A neutral vacancy on the copper sublattice (V_Cu) (4-fold site) in Cu4GaP10 (R3m, #160) (30-atom cell) was studied in r²SCAN+SOC, where its N(E) within ~0.4 eV of E_F equals 0.420 states/eV per atom.